First-principles data

According to RPBE, orthorhombic NbMoO5 (Amm2, no. 38) (-1.5% [001] uniaxial strain) has a net spin moment of 0.10 μ_B/atom. According to r²SCAN, tetragonal TiTaO4 (P-421m, no. 113) ((001)-plane biaxial strain: -2.25%) has a net spin moment of 0.17 μ_B/atom.